crystal & case & theory & remark & result \\
\hline
gaseous MoCl5(NMe3) & name: pentachloro(trimethylamine)molybdenum & ωB97M-V//ωB97X-D3(BJ) & not checked against measurements & adiabatic ionization energy (the cation is in loosely held pieces) 8.18 eV; vertical electron affinity 3.79 eV \\
a-Si3N4 with 4.3 NH2/nm² and 4.3 NH/nm² & reaction [C5H7O2]* + Mo(MeCp)(CO)2(NO) → [C5H7O2]Mo(MeCp)(CO)(NO)* + CO (Mo(MeCp)(CO)2(NO) = dicarbonyl(methylcyclopentadienyl)(nitrosyl)molybdenum) at a full inhibitor layer of acetylacetone (enol) (bound by Hacac + NH2* → C5H7O2* + NH3; 3.4 per nm²), less one molecule per cell,, 1.16 nm² cell & ωB97M-V//r2SCAN+rVV10 & not checked against measurements; an unconfirmed saddle; its edge-sharing tetrahedra may be unusually reactive; one patch of a glass that a learned potential made; the slab has a lower form & transition-state energy (relative to the separated reactants) 1.06 eV; activation barrier (from the adsorbed state) 1.99 eV \\
2×1 reconstruction of the clean Ge(001) surface & neutral Sb atom on Ge's site, 1.28 nm² cell & HSE06-D3(BJ)//r2SCAN+rVV10 & r2SCAN+rVV10 missed its lab check & segregation energy from the ninth atomic layer to the sixth atomic layer (negative if favourable) -0.20 eV \\
zinc blende BP & H incorporated on the P sublattice (H_P) & DFT (r2SCAN) & - & unpaired electrons (charge +2) 0.0; unpaired electrons (charge +1) 1; unpaired electrons (charge 0) 0.0; unpaired electrons (charge -1) 1; local moment on the H atom (charge +1, in its PAW sphere) 0.02 μB; local moment on the H atom (charge -1, in its PAW sphere) 0.00 μB \\
the gas-phase reaction InMe2(OiPr) + H2O → InMe2(OH) + iPrOH & - & transition-state theory on CCSD(T)//PBE0-D3(BJ) & not checked against measurements; the saddle lies below the separated products; the reactants first form a complex; the barrier from the reactants' complex may be much higher & log10 of the rate per molecule in s⁻¹ under 100 Pa of the co-reactant (300 °C) 6.5; log10 of the rate per molecule in s⁻¹ under 100 Pa of the co-reactant (400 °C) 5.9 \\
Al2O3 on GaN(0001) & O atom (bonded to 1 Al at 1.78 Å and 1 Ga at 1.85 Å with an angle of 121°; 0.9 Å into the amorphous Al2O3 from the interface at the Ga face (0001) of GaN) in a stack & hybrid DFT (HSE06) & one small model of the interface; the glass has partly ordered & intrinsic-atomic-orbital (IAO) charge of O (ground state) -0.85 e \\
CH3CH2CHCH2 adsorbed on Ir(211) & - & rev-vdW-DF2 & this method missed its lab check & adsorption energy (negative if bound) -2.12 eV; formation energy (against CH4(g) and H2(g)) 1.34 eV \\
amorphous Ga-Zn oxide (Ga:Zn = 1:1) & O atom (bonded to 2 Ga and 2 Zn; 2.43 Å from the defect) at interstitial H (charge -1; as a hydroxyl; nearest metals Ga at 2.4 Å, Zn at 2.4 Å, Zn at 2.7 Å, Zn at 3.1 Å and Zn at 3.2 Å) & DFT (r2SCAN) & not checked against measurements; a learned potential made the glass; metals trap two of the electrons, and in HSE06 such forms are almost never as stable as charge +1; includes a lasting rearrangement of the glass; without the cell's charged background, about 0.2 eV higher per unit of positive charge; with the core hole its sign may differ & initial-state O 1s binding-energy shift (relative to its element's mean in the defect-free film) -0.05 eV; initial-state O 1s binding-energy shift (relative to the same atom without the defect) 0.08 eV \\